Within rev-vdW-DF2//r2SCAN+rVV10, the reaction O-Al(OMe)2* + H2O → O-Al(OH)(OMe)* + MeOH (co-reactant's ligand exchange; following O-H* + Al(OMe)3 → O-Al(OMe)2* + MeOH; the grafted Al is bonded to one O and one OH of the surface) on α-cristobalite SiO$_2$(101) with a single-silanol density of 4.9 nm⁻² (1.63 nm² supercell) (remark: r2SCAN+rVV10 missed its lab check on barriers) is found to have an energy barrier relative to the adsorbed reactants of 0.36 eV, a saddle-point energy relative to the reactant asymptote of -0.64 eV and an activation barrier for the reverse reaction, starting from the adsorbed products of 0.08 eV.
Within HSE06 hybrid DFT, the point defect Gd$_{\mathrm{Bi}}$ in rhombohedral bismuth(III) telluride (remark: this method missed its lab check) is found to have a sole stable charge state of 0.00 e.
an Ga3≡N• dangling bond near the HfO$_2$/GaN(0001) interface (1.2 Å into the GaN from interface 2, the N face, (000-1), of GaN against HfO2, total charge 0, reaction: N• + H2 → N-H + H) was studied in HISS (remark: one path at one site in one model; not checked against measurements), where its energy of the separated products relative to the separated reactants equals -0.20 eV.
A surface O atom (bonded to 3 Zr, and to Hf of the adsorbate; 0.5 Å below the adsorbate-free surface's top heavy atom) beside the adsorbed product of the step Hf(NMe2)3* → Hf(NMe2)2* + NMe2* (earlier: Hf(NMe2)4 dissociates at its bond to NMe2) on bare monoclinic ZrO2(-111) (coverage 0.75 per nm²) was studied in r2SCAN on r2SCAN+rVV10 geometries (remark: the product may have lower forms), where its ground-state partial charge on O from Bader analysis equals -1.31 e and its net Bader charge of the core-ionized oxygen atom, core-hole charge included equals -0.81 e.
N bound to the Al vacancy in Ti$_2$AlC (P6$_3$/mmc, hexagonal) (nitrogen with 2 Al and 2 Ti in its coordination shell) was studied in r2SCAN meta-GGA, where its closest N-Al contact equals 1.95 Å, its closest N-Ti contact equals 2.07 Å and its distance from N to the nearest ideal Al lattice site (vacant) equals 1.66 Å.
BCl$_3$ on the AlN(10$\bar{1}$0) surface, terminated by F on the outermost Al and H on the outermost N, one per atom (adsorbed as the whole molecule, 1.08 per square nanometre) was studied in r2SCAN+rVV10 (remark: not checked against measurements; at best metastable, as a reacted form is lower in r2SCAN+rVV10), where its adsorption energy, negative when adsorption is favourable equals -0.48 eV.
Within r2SCAN meta-GGA, the N$_{\mathrm{O}}$–Mg$_{\mathrm{Hf}}$ complex in hafnia (Pca2$_1$, orthorhombic) (charge +2, at a 3-fold site of O, C1 symmetry, atom: the defect's N, with 2 O, 1 Mg and 1 Hf as neighbours) is found to have a largest eigenvalue of the on-site force-constant matrix (all other atoms held fixed) of 43.2 eV/Å², an intermediate principal value of the onsite force-constant tensor Φ$_{ii}$ (all other atoms clamped) of 27.7 eV/Å² and a lowest eigenvalue of the single-atom Hessian (all other atoms frozen) of 7.27 eV/Å².
A Ga atom (bonded to 4 O; 3.27 Å from the defect) at an O vacancy holding one H (charge -1; as H on metal; the missing O was bonded to 3 Ga; nearest metals Ga at 1.6 Å, Ga at 1.9 Å, Ga at 2.1 Å, Ga at 3.2 Å and Ga at 3.4 Å) in glassy Ga$_2$O$_3$ was studied in r2SCAN meta-GGA (remark: such values missed their lab check; a learned potential made the glass; metals trap two of the electrons), where its ⁷¹Ga quadrupolar coupling constant C_Q equals 9.4 MHz and its η (EFG) equals 0.31.
Within HSE06 on r2SCAN+rVV10 geometries, silver-doped Hf$_{0.5}$Zr$_{0.5}$O$_2$ in the polar Pca2_1 phase, Ag on 6.25% of cation sites with compensating V_O on 4.69% of O sites (stress-free, single Hf$_{15}$Zr$_{15}$Ag$_2$O$_{61}$ special quasirandom structure, collective polarization reversal through the nonpolar tetragonal intermediate) (remark: not checked against measurements; the path passes a structure below both polar states; the tetragonal structure is distorted) is found to have a barrier height for polarization switching of 12.7 meV per formula unit.
Within r2SCAN meta-GGA, an O vacancy near the interface of Al2O3 on In-terminated InP(001) (3.3 Å into the amorphous Al2O3 from interface 2, the lower cation-terminated (001) face of InP against Al2O3, at a site bonded to 3 Al) (remark: one site in one model; one charge is only metastable; a nearby site is lower; a lower state of another sort isn't counted; includes a wider rearrangement of the stack; a lower structure may be missing; the same calculation in HSE06 missed its lab check) is found to have a defect transition level (+2/+1) above E$_V$ of InP of 1.64 eV and a defect transition level (+2/0) above E$_V$ of InP of 1.19 eV.
The removal of one surface atom as NH3(g) on β-Si$_3$N$_4$(0001) bearing 6.0 OH and 6.0 NH per nm², following the adsorption of 4.0 HCl per nm² (1.50 nm² surface cell) was studied in r2SCAN+rVV10 (remark: not checked against measurements; a rebuilt layer, which a real surface needn't reach; an upper bound; the starting surface has a lower form), where its lowest removal energy found among the sites, with any ligands supplied by the surface equals 1.77 eV.
Within PBE0-D3(BJ)//ωB97X-D3(BJ), the gas-phase addition MoO2Br2 + SiH3N(CH3)2 → MoO(N(CH3)2)(SiH3O)Br2 (remark: not checked against measurements) is found to have a ΔH$_{rxn}$ at 298 K of -87.5 kJ/mol.
Within optB86b-vdW on r2SCAN geometries, dissolved Mg in Nb4N3 (I4/mmm) (rich limits set by the pure elements or spontaneous vacancies, ignoring other compounds) (remark: the same calculation in r2SCAN missed its lab check) is found to have an equilibrium E$_a$ for Nb-vacancy-assisted diffusion from the ground-state site, Nb-rich of 5.39 eV and an equilibrium activation energy Q for diffusion via Nb vacancies in the N-rich limit, measured from its lowest-energy site of 3.38 eV.
The reaction W(CO)5* → W(CO)4* + CO* (further dissociation; following W(CO)6 → W(CO)5* + CO*; the grafted W is bonded to three Al of the surface) on Al(111) clean surface (1.10 nm² surface cell) was studied in RPBE//r2SCAN+rVV10 (remark: not checked against measurements), where its barrier height equals 0.69 eV and its E$_a$,rev equals 0.04 eV.
Within r2SCAN+rVV10, a top La atom (originally bonded to 8 Cl) carrying 2 PEt3 on (10$\bar{1}$0) surface of LaCl$_3$ (1.96 nm² surface cell) (remark: a state may be metastable) is found to have a Bader charge on La of 2.12 e, a total Bader charge of the ligands of 0.18 e, a displacement of the La atom away from the surface of 0.79 Å, a minimum La-surface bond length of 2.91 Å and a number of bonds anchoring the lanthanum atom to the surface that remain of 7.
An N atom (bonded to 1 Al at 1.91 Å and 3 Ga at 1.94 to 1.96 Å; 3.2 Å from the defect's centre; 4.1 Å into the Al0.25Ga0.75N from the interface at the N face (000-1) of GaN) at an N vacancy (charge +1; 4.1 Å into the Al0.25Ga0.75N from the interface at the N face (000-1) of GaN) in a stack of fully strained Al$_{0.25}$Ga$_{0.75}$N on (0001) GaN was studied in HSE06 ΔSCF (remark: atoms' shifts narrowly missed their lab check; one small model of the interface; the alloy is an ordered stand-in), where its ΔE$_B$(N 1s) relative to the same atom in the defect-free system equals 0.39 eV.
one additional B atom incorporated in an amorphous W$_2$N matrix (average over simulation cells, zero-point energy not included) was studied in RPBE on rescaled r2SCAN geometries (remark: not checked against measurements; the glass itself settled at a site, which makes this unsure; a most stable site has a host atom moved to another place, and a lower one may have been missed; a cell of the glass isn't fully settled; a learned potential made the glass), where its dissolution energy at the most stable site, per atom, with α-rhombohedral B as reference equals -1.44 eV.
Within r2SCAN on HSE06 geometries, the Y$_{\mathrm{La}}$–Ge$_{\mathrm{La}}$ complex in hexagonal lanthana (P$\bar{3}$m1, trigonal) (spin-1/2 center with charge 0, near-Cs symmetry) (remark: this charge is never the stable one) is found to have an integrated spin density summed over all Ge sites of 0.43 electrons, an integrated spin density summed over all La sites of 0.06 electrons, an integrated spin density summed over all O sites of 0.51 electrons and an integrated spin density summed over all Y sites of 0.00 electrons.
A surface Ta atom (bonded to H and 3 N, and to 2 C and S of the adsorbate; 0.1 Å above the adsorbate-free surface's top heavy atom) beside reacted EtSH (split into C2H5 (on Ta), S (on Ta) and H (on Ta)) on bare θ-TaN(0001), ending in Ta (1.12 nm⁻² coverage) was studied in r2SCAN ΔSCF on r2SCAN+rVV10 geometries (remark: its lab check passed, but had no case like this; the surface is metastable, as it has a lower form; other products may be lower), where its Ta 4f7/2 core-level shift with respect to the substrate line equals -0.29 eV, its initial-state term of ΔE$_B$(Ta 4f7/2) relative to the substrate line equals 0.04 eV and its final-state contribution to the Ta 4f7/2 core-level shift relative to the substrate peak equals -0.33 eV.
Within HSE06 hybrid DFT, the S$_{\mathrm{C}}$–O$_{\mathrm{C}}$ complex in 4H-silicon carbide (4H polytype, charge +1, spin 1/2, on the hexagonal site of C and the hexagonal site of C, about C1 symmetry, nucleus: Si with 3 C at 1.83 to 1.85 Å and 1 S at 2.17 Å, 4.55 Å from the atom with the most spin) (remark: probably depends on the cell's size; sensitive to the k-mesh) is found to have a Voronoi atomic spin population ρ of 0.011 electrons, a PAW-sphere s spin population of the atom of 0.005 electrons and a p-orbital spin population in the atom's PAW sphere of 0.003 electrons.
isolated Au_ad on Ti(0001) (biaxial tension, ε = 3%) was studied in transition-state theory on PBEsol (remark: not checked against measurements; only a scale, as the barrier is under 3 kT), where its hopping rate per path in the easiest direction at 250 °C equals 1.1e+11 s⁻¹ and its hopping rate per path in the easiest direction at 400 °C equals 2e+11 s⁻¹.
single F atom on free-standing 1L h-BN with a 5-7-7-5 Stone–Wales defect (landing site on approach from the upper side, the relaxed defect's two faces being inequivalent) was studied in HSE06-D3(BJ) on r2SCAN+rVV10 geometries (remark: the atom heals the defect), where its total magnetic moment equals 1 Bohr magnetons and its calculated electronic bandgap at the Gamma point (periodic sheet, 72 atoms) equals 2.75 eV.
Within rev-vdW-DF2 on r2SCAN+rVV10 geometries, one He atom in GeSe$_2$ with an amorphous structure (most stable location in one simulation box, center-to-nearest-atom distance in undisturbed glass: 3.45 Å, shortest contact: He···Se 3.47 Å) (remark: not checked against measurements; a learned potential made the glass) is found to have a solution energy E$_{sol}$ (gas-phase reference, negative = bound) of -0.03 eV.
Au on Si's site next to interstitial vanadium (V, which isn't a vacancy) in diamond cubic Si (Fd-3m) (net spin 2 μB at charge +2 and 1 μB at charge +1) was studied in DD-r2SCAN (remark: may be a broken-symmetry spin state; such values missed their lab check), where its structural relaxation energy of the q = +2 state from the atomic positions of the q = +1 state equals 0.08 eV, its dimensionless Huang–Rhys coupling constant S for the defect relaxing in charge state +2 from its charge +1 geometry equals 3.7, its ħω_eff, charge state q = +2, along the +2/+1 configuration coordinate equals 22 meV, its structural relaxation energy of the q = +1 state from the atomic positions of the q = +2 state equals 0.08 eV, its dimensionless Huang–Rhys coupling constant S for the defect relaxing in charge state +1 from its charge +2 geometry equals 3.7 and its ħω_eff, charge state q = +1, along the +2/+1 configuration coordinate equals 22 meV.
Within LAK on r2SCAN+rVV10 geometries, 2H-MoTe2 (P63/mmc) with V on 3.12% of the Mo sites (4.1×10²⁰ cm⁻³) (bulk layered crystal, periodic array of neutral dopants, at the undoped r2SCAN+rVV10 lattice, no spin-orbit coupling) (remark: not checked against measurements) is found to have a mag. moment/dopant of 0.23 Bohr magnetons, an atom-resolved magnetic moment M(V) of 0.11 Bohr magnetons and a magnetic moment on the nearest neighbors of V of -0.03 Bohr magnetons.
The N$_{\mathrm{P}}$–Mg$_{\mathrm{Ga}}$ complex in zinc-blende gallium(III) phosphide (F$\bar{4}$3m, cubic) (charge -1, atom: Ga with 1 N at 2.00 Å and 3 P at 2.38 to 2.42 Å, 2.0 Å from the defect) was studied in r2SCAN meta-GGA, where its ground-state q$_{Bader}$(Ga) equals 0.98 e and its shift in the QTAIM atomic charge of Ga from its value in the defect-free crystal equals 0.18 e.
orthorhombic antipolar HfO$_2$ (space group No. 61, Pbca) containing yttrium on 6.25% of its cation sites and charge-balancing oxygen vacancies on 1.56% of its O sites (film constrained in plane to the (001) net of the polar phase, biaxially strained by 0%, own lowest-energy orientation, alloy modeled by one Hf$_{30}$Y$_2$O$_{63}$ SQS) was studied in HSE06 on r2SCAN+rVV10 geometries (remark: not checked against measurements), where its highest occupied electronic level measured from that of the polar Pca2_1 film, with energies lined up at the anions equals -0.12 eV and its CBO with respect to the polar Pca21 film, aligned at the anions equals 0.48 eV.
Within RPBE//rev-vdW-DF2, the reaction MoH2(EtCp)2* → MoH(EtCp)2* + H* on Mo(110) precovered with 9.1 H per nm² (surface cell area 1.75 nm²) is found to have an E$_{TS}$ relative to the gas-phase reactant of -1.40 eV and a transition-state energy relative to that on the clean surface, both referenced to the gas phase of 0.56 eV.
Within HSEsol, the Li$_{\mathrm{Be}}$–F$_{\mathrm{O}}$ complex in α-beryllia (global-minimum configuration found for each charge state) (remark: not checked against measurements) is found to have a (+1/0) thermodynamic transition level above the valence band edge of 0.15 eV, a dε(+1/0)/dP, referenced to the VBM of -8 meV/GPa and a rate of change with pressure of E$_C$ − E$_T$ for the (+1/0) level of 57 meV/GPa.
The point defect B$_{\mathrm{Al}}$ in ordered In$_{0.25}$Al$_{0.75}$As (P$\bar{4}$3m, cubic) (ordered structure, atoms exchanged with the bulk elements) was studied in rev-vdW-DF2 with HSE06 band edges (remark: not checked against measurements), where its defect formation energy at mid-gap equals 2.00 eV and its favored charge state for the Fermi level at the gap center equals 0.00 e.
cubic rocksalt (B1) AlN with indium and gadolinium substituting 16.7% and 16.7% of the cations, respectively (fully relaxed, single Al$_{32}$In$_8$Gd$_8$N$_{48}$ SQS) was studied in r2SCAN+rVV10, where its effective coordination number around N equals 4.5 and its mean bond distance of N to its bonded neighbours equals 2.075 Å.
the product complex of the gas-phase ligand exchange Sc(MeCp)3 + Al(CH3)3 → Sc(MeCp)2(CH3) + Al(MeCp)(CH3)2 (total electron spin 0) was studied in ωB97X-D3(BJ), where its entropy difference ΔS vs. free reactants (298 K, 1 bar) equals -215.5 J/(mol K), its Sc···Al separation in the additional bonding contact between the reactants equals 2.85 Å, its Mayer bond order (MBO) of the additional Sc–Al bond linking the reactants equals 0.18, its Sc···C separation in the additional bonding contact between the reactants equals 2.43 Å, its Mayer bond order (MBO) of the additional Sc–C bond linking the reactants equals 0.53 and its Sc···H separation in the additional bonding contact between the reactants equals 2.25 Å.